Calculated properties

Crystal & Case & Method & Remark & Result \\
\hline
decomposition step of surface-bound cyclic C(CCH)CHCH(O)CHCHCH to cyclic C(CC)CHCH(O)CHCHCH plus adsorbed H on Mo(111) & - & optB88-vdW//rev-vdW-DF2 & not checked against measurements & energy of reaction with all species adsorbed separately -0.58 eV \\
bare Ru(0001) & reaction NMe2* + H* → HNMe2 (ligand's removal by adsorbed hydrogen; following HNMe2 → NMe2* + H*), 1.01 nm² cell & r²SCAN+rVV10 & not checked against measurements & reaction energy ΔE$_{r}$ to the isolated products 1.89 eV; reaction energy to the adsorbed products, before desorption 0.29 eV; desorption energy of the gaseous product 1.59 eV \\